Computed values

- solute Ni at the Σ11 (332) [1-10] symmetric tilt boundary of a bcc Mo bicrystal, areal solute density 1.07 atoms/nm²: DFT (r2SCAN) (remark: this method missed its lab check) segregation energy at the most favorable segregation site, referenced to the lowest-energy bulk Mo site (negative means segregation is favorable) -1.54 eV